First-principles data

Formula, Symmetry, System, Theory, E(ε) − E(0) [meV/atom], "Average in-plane normal stress (+ tensile, − compressive) [GPa]"
ScGaN2, R-3m, +0.5% biaxial strain in the (10-10) plane, r2SCAN, 0.606, 2.034